DFT results

## Mg2CdWTe6 [Imm2]
PBEsol results
E_f: 0.0 eV per atom